We ran HSE06 (relaxed in HSE06) on interstitial O in amorphous In-Ga oxide (In:Ga = 1:5) (at a site where it rests at charge 0 as a peroxide ion, with O bonded to Ga at 1.89 Å, In at 2.19 Å, and O bonded to Ga at 1.92 Å, Ga at 1.99 Å) (remark: a learned potential made the glass; not checked against measurements, and a related check on crystals missed; one site in one model; a lower form of another sort isn't counted) and found that its trap depth Ec − Et (-1/0) is 1.03 eV, its trap depth Ec − Et (-2/-1) is 1.96 eV, its trap level Et − Ev (-1/0) is 2.13 eV and its trap level Et − Ev (-2/-1) is 1.21 eV.
We ran PBEsol ΔSCF on r2SCAN+rVV10 geometries on a Cl atom (bonded to Hf; accepting an H bond from N, accepting an H bond from O; one of 4 alike) of intact adsorbed HfCl4 on Si₃N₄(0001) (β phase, OH: 6.0 nm⁻², NH: 6.0 nm⁻²) (adsorbate coverage of 0.67 per nm²) (remark: its lab check passed, but had no case like this; the surface is metastable, as it has a lower form; a bond of the surface opens) and found that its Cl 2p3/2 binding energy (referenced to the vacuum level of the adsorbate-free surface, calibrated to one measured line) is 204.43 eV.
When a Zn atom (neighbours O at 1.91 and 1.96 Å; H at 1.55 Å; nearest metal Zn at 3.03 Å; 1.55 Å from the defect) at interstitial H (charge -1; as H on metal; nearest metals Zn at 1.6 Å, Ga at 2.4 Å, Ga at 2.6 Å, Zn at 3.3 Å and Zn at 3.4 Å) in melt-quenched amorphous InGaZnO₄ (quench rate 270 K/ps) is calculated with r²SCAN (remark: such values missed their lab check; a learned potential made the glass; usually not the lowest form at this charge; includes a lasting rearrangement of the glass), the C_Q (e²qQ/h) of ⁶⁷Zn is 48.6 MHz and the EFG tensor asymmetry is 0.67.
When Ti-substituted HfO₂ with the tetragonal P42/nmc structure and an Ti cation fraction of 6.25% (film constrained in plane to the (111) net of the polar phase, biaxially strained by -3%, own lowest-energy orientation, alloy modeled by one Hf₃₀Ti₂O₆₄ SQS) is calculated with r2SCAN+rVV10 (remark: the tetragonal cell is distorted, and is tetragonal only on average), the theoretical density is 9.986 g/cm^3 and the ω_eff of the polar phonons is 211 cm^-1.
When the reaction [CH2O]* + Mo(PhEt)2 → [CH2O]Mo(PhEt)* + PhEt (Mo(PhEt)2 = bis(ethylbenzene)molybdenum) at a full inhibitor layer of trimethoxy(propyl)silane (bound by Si(nPr)(OMe)3 → SiC5H13O2* + CH2O* + ½ H2; 2.0 per nm²) on pristine W(110) (1.48 nm² surface unit cell) is calculated with optB88-vdW//r2SCAN+rVV10 (remark: not checked against measurements), the ΔE_rxn (separated reactants → separated products) is 1.14 eV.
When a free-standing (011) film of 8 cation layers cut from polar orthorhombic (Pca21) ZrO2 (polar axis c, with 3 × (O added as a peroxide) on each face per 38 Å² cell) is calculated with one-shot HSE06 on r2SCAN+rVV10 orbitals and geometries (remark: not checked against measurements; includes the effect of the field from its faces' net charge; rough, as the bare film leaves this phase), the energy change on O₂ uptake by the bare film to form peroxide, per oxygen atom added (negative if favored) is 0.889 eV.
When a Ga atom (neighbours O at 1.82, 1.85, 1.86 and 1.89 Å; nearest metal Ga at 3.14 Å; 4.35 Å from the defect) at an O vacancy (charge +1; the missing O was bonded to 1 In and 2 Ga; nearest metals In at 1.2 Å, Ga at 2.6 Å, Ga at 3.1 Å, Ga at 3.3 Å and Zn at 3.4 Å) in amorphous In-Ga-Zn-O (In:Ga:Zn = 1:4:1) is calculated with LAK on r2SCAN geometries (remark: not checked against measurements; a learned potential made the glass; the isotropic part lacks core polarization; this form is never the stable one in HSE06), the ⁶⁹Ga isotropic HFC constant is 40.8 MHz, the smallest-magnitude principal value of the ⁶⁹Ga hyperfine tensor is 37.4 MHz, the intermediate-magnitude principal value of the ⁶⁹Ga hyperfine tensor is 37.8 MHz and the ⁶⁹Ga hyperfine principal value (largest in magnitude) is 47.0 MHz.
When single Pb atom on freestanding pristine monolayer GaS (activated state for permeation through the membrane) is calculated with r2SCAN+rVV10, the normal distance to the central plane of the 2D layer is 0.28 Å, the Bader charge of Pb is 0.43 e, the atomic moment of lead by Hirshfeld analysis is 0.00 Bohr magnetons, the M_tot is 0 Bohr magnetons, the minimum Pb–S distance is 2.67 Å and the minimum Pb–Ga distance is 2.73 Å.
When AlH₃Cl/CoAl(110) with mixed Al/Co termination is calculated with rev-vdW-DF2 (remark: this method missed its lab check), the energy of formation from Al(s), HCl(g) and H₂(g) is -3.61 eV.
We ran harmonic transition-state theory on rev-vdW-DF2 on the loss of one I atom from adsorbed Ti(NH)I₄ to the N/Ti-terminated TiN(100) surface, leaving Ti(NH)I₃* and I* (remark: this method missed its lab check on barriers; the barrier may be too low, as DFT didn't follow the whole path) and found that its log10 of the forward rate constant in s⁻¹ at 200 °C is 9.7, its log10 of the forward rate constant in s⁻¹ at 300 °C is 10.2, its log10 of the forward rate constant in s⁻¹ at 400 °C is 10.5 and its log10 of the reverse reaction rate per site in s⁻¹ at unit coverages and 300 °C is 0.5.
When the gas-phase EI fragmentation pathway AlCl₂(OH₂) + e⁻ → [AlCl₂]⁺ + H₂O + 2e⁻ is calculated with r2SCAN-D4//ωB97X-D3(BJ) (remark: not checked against measurements), the thermochemical threshold Eth(0 K) is 8.81 eV.
When the initial uptake of tricarbonyl(trimethylenemethane)ruthenium after the inhibitor (dimethylamino)trimethylsilane (100 Pa; a full layer wherever it stays) on dimerized Si(100) (2×1) with one Si-H bond on every dimer atom vs. a-SiO₂ with [OH] = 4.1 nm⁻² (precursor pressure of 10 Pa) is calculated with transition-state theory on r2SCAN+rVV10 (no better than guessing on published processes) (remark: this method missed its lab check on sticking probabilities; first steps on ideal surfaces, not a film's selectivity; one patch of a glass that a learned potential made; the limits are for a further step that takes 1 s or no time; the reference surface relaxed to a lower form; the slab has a lower form; this approach missed its lab check on selectivity; uptake on H-terminated Si is rough; uptake on SiO2 is rough), the lower bound of the common logarithm of the H-terminated Si to SiO₂ uptake-rate ratio at T = 150 °C is 16.1, the lower bound of the common logarithm of the H-terminated Si to SiO₂ uptake-rate ratio at T = 250 °C is 13.5, the upper limit of the log10 uptake rate ratio, H-terminated Si vs. SiO₂, at 150 °C is 19.8 and the upper limit of the log10 uptake rate ratio, H-terminated Si vs. SiO₂, at 250 °C is 18.4.
When the Cl₂-induced oxidation in water of the Ge–Si linkage in a Ge(SiH₃)(OH)₂–SiH₃ cluster representing SiGe (microsolvated by 3 additional waters, 1 mol/L etchant, concerted oxidation) is calculated with r2SCAN-D4/SMD//B3LYP-D4 (remark: this method missed its lab check), the free energy of the pre-reaction complex with respect to the isolated reactants at 25 °C is 14.3 kJ mol⁻¹, the Gibbs energy at 25 °C of the activated complex (forming Ge···Cl and Si···Cl, breaking Ge···Si and Cl···Cl) minus that of the isolated reactants is 42.9 kJ mol⁻¹ and the free energy of the product complex with respect to the isolated reactants at 25 °C is -352.0 kJ mol⁻¹.
We ran PBE0-D3(BJ)//ωB97X-D3(BJ) on the gas-phase dissociation Cu(acac)(PF3) → Cu(acac) + PF3 (acac: acetylacetonato) (remark: not checked against measurements) and found that its D_0 is 1.48 eV.
When the band of the Si-H stretch of SiH bonded to two Ge and Si (one mode per cell) at the reacting site after the step SiH4(g) → SiH3* + H* (at the two atoms of one dimer (bare Si and bare Si)) on clean Si0.25Ge0.75(001)-2×1 (2.5 nm² supercell) is calculated with r2SCAN+rVV10 (remark: not checked against measurements; this method's intensities are noisy on Si and Ge, and weak ones by twofold or more; the product may have lower forms), the out-of-plane IR intensity per cell is 11 km/mol.
We ran r2SCAN on r2SCAN+rVV10 geometries on a substrate-free Hf₀.₅Zr₀.₅O₂ film 6 cation layers thick, cut parallel to the (001) plane of the tetragonal P42/nmc crystal (indexed on a 3.6 × 3.6 × 5.2 Å cell, Hf and Zr in alternate planes, in-plane lattice relaxed, with areas as cut, bare) (remark: not checked against measurements; the film left that phase as it relaxed, and what it became depends on the search) and found that its surface excess energy per unit area relative to the parent crystal, averaged over both sides is 0.954 J/m², its excess energy over the monoclinic bulk crystal (space group P21/c) is 368.1 meV per cation and its unsigned vacuum potential jump ΔV_vac between opposite faces is 0.00 eV.